DFT results

r2SCAN meta-GGA gives an O atom (bonded to 2 In and 1 Ga; to 2 In, 1 Ga and 1 Zn without the defect; 3.98 Å from the defect) at interstitial H (charge +1; as a hydroxyl; nearest metals Zn at 2.5 Å, In at 2.6 Å, In at 2.9 Å, In at 3.1 Å and Ga at 3.2 Å) in amorphous In-Ga-Zn oxide (In:Ga:Zn = 4:2:3) (remark: not checked against measurements; a learned potential made the glass; without the cell's charged background, about 0.2 eV higher per unit of positive charge; with the core hole its sign may differ) an initial-state O 1s binding-energy shift (relative to its element's mean in the defect-free film) of 0.18 eV and an initial-state O 1s binding-energy shift (relative to the same atom without the defect) of -0.01 eV. PBEsol + non-self-consistent spin-orbit coupling on rescaled r2SCAN geometries predicts that an unsupported nanowire of diameter 0.79 nm with its axis along [100], made of Nb [Im$\bar{3}$m, cubic] (9 atoms per unit cell) (remark: functionals differ widely on its moments; run without spin, though it may be magnetic) has a density of states at the Fermi level of 2.65 states/(eV atom). PBEsol (partly with r2SCAN force constants) + T-matrix and Boltzmann transport gives a K substitutional on Ga in zinc blende GaAs [F$\bar{4}$3m, cubic] (1E20 defects/cm3 of charge -2, K relaxes away from the ideal site, phonon scattering by carriers not included) (remark: the same calculation in r2SCAN missed its lab check on dopants that give free carriers; the defect's scattering is probably a little low; from a small supercell, whose images affect the defect strongly; rough, as an atom is too loosely held to be harmonic) a mean phonon-defect scattering rate (0.5 THz) of 0.46 ns⁻¹, a mean phonon-defect scattering rate (1 THz) of 240 ns⁻¹, a mean phonon-defect scattering rate (1.5 THz) of 90 ns⁻¹, a mean phonon-defect scattering rate (2 THz) of 91 ns⁻¹, a mean phonon-defect scattering rate (3 THz) of 75 ns⁻¹ and a mean phonon-defect scattering rate (4 THz) of 50 ns⁻¹. r2SCAN meta-GGA predicts that a Zn atom (bonded to 5 O; 3.79 Å from the defect) at an O vacancy (charge 0; the missing O was bonded to 1 In and 3 Zn; nearest metals Zn at 1.7 Å, In at 1.9 Å, Zn at 1.9 Å, Zn at 2.2 Å and Zn at 3.0 Å) in amorphous oxide of In and Zn in the atomic ratio 1:3 (remark: not checked against measurements; a learned potential made the glass; it may ionize in a larger cell; with the core hole its sign may differ) has an initial-state Zn 1s binding-energy shift (relative to its element's mean in the defect-free film) of -0.20 eV and an initial-state Zn 1s binding-energy shift (relative to the same atom without the defect) of -0.05 eV.